compound & space group & case & functional & average volume per atom [Å³ per atom] \\
\hline
PtNiAlAs & Pmn21 & +1.5% biaxial strain in the (001) plane & PET-MAD-S 1.6 (machine-learned potential) & 14.8 \\